DFT results

formula; space group; system; method; remark; result
hexagonal InBiO2; P6_3/mmc; (11-20) biaxial strain, ε = -1.2%; DFT (r2SCAN); -; volume 16.6 A^3/atom
tetragonal Ca2PtAu; P4/mmm; -; DFT (PBEsol); -; "mean Fermi speed 6.781 10⁵ m/s; Voigt–Reuss–Hill shear modulus 29.08 GPa; VRH Young's modulus 76.13 GPa; elastic constant C11 98.55 GPa; elastic constant C12 52.54 GPa; elastic constant C13 50.86 GPa"
orthorhombic Co5Al; Cmmm; -; EAM (force field); -; bulk modulus B0 143 GPa
hexagonal ordered Mg2CuSn0.5Ge0.5; P-6m2; -; DFT-LDA; doubtful: it includes the strain energy of another functional's geometry; heat of formation -0.05 eV/atom